Simulation summary

| Compound | Symmetry | Functional | Result |
|---|---|---|---|
| Y2Os2Ge2B | C2/m | r2SCAN meta-GGA | states at the Fermi level per eV per atom of its element (Y 4d) 0.53; states at the Fermi level per eV per atom of its element (Os 5d) 0.38; states at the Fermi level per eV per atom of its element (Ge 4s) 0.021; states at the Fermi level per eV per atom of its element (Ge 4p) 0.11; states at the Fermi level per eV per atom of its element (B 2p) 0.13 |
| Sn4(PO4)3 | R3c | r2SCAN meta-GGA | states at the Fermi level per eV per atom of its element (Sn 5s) 0.75; states at the Fermi level per eV per atom of its element (Sn 5p) 0.33; states at the Fermi level per eV per atom of its element (P 3p) 0.020; states at the Fermi level per eV per atom of its element (O 2p) 0.20 |
| rhombohedral CaIn2Zn9 | #166 | r2SCAN meta-GGA | states at the Fermi level per eV per atom of its element (Ca 3d) 0.48; states at the Fermi level per eV per atom of its element (Zn 3d) 0.009; states at the Fermi level per eV per atom of its element (In 5s) 0.14; states at the Fermi level per eV per atom of its element (In 5p) 0.33 |
| tetragonal Cr3FeRh4 | #139 | r2SCAN meta-GGA | states at the Fermi level per eV per atom of its element (Cr 3d) 0.88; states at the Fermi level per eV per atom of its element (Fe 3d) 0.63; states at the Fermi level per eV per atom of its element (Rh 4d) 0.72 |